Computed values

bare Cu(111) versus methylated amorphous SiO2 (a model of SiOCH), with 2.8 Si-CH3 and 1.4 OH per nm², initial uptake of RuO4 after the inhibitor (dimethylamino)dimethyl(octyl)silane (100 Pa; a layer with a one-molecule gap in each cell wherever it stays, which leaves SiOCH with none), precursor at 10 Pa
functional: transition-state theory on rev-vdW-DF2//r2SCAN+rVV10 (no better than guessing on published processes)
remark: this method missed its lab check on sticking probabilities; first steps on ideal surfaces, not a film's selectivity; one patch of a glass that a learned potential made; the slab may have a lower form; this approach missed its lab check on selectivity; uptake on Cu(111) may be too high; uptake on SiOCH may be too low
log10 of the uptake rate on Cu(111) over that on SiOCH (150 °C): 13.8
log10 of the uptake rate on Cu(111) over that on SiOCH (250 °C): 11.9
log10 of the uptake rate on Cu(111) over that on SiOCH (350 °C): 10.6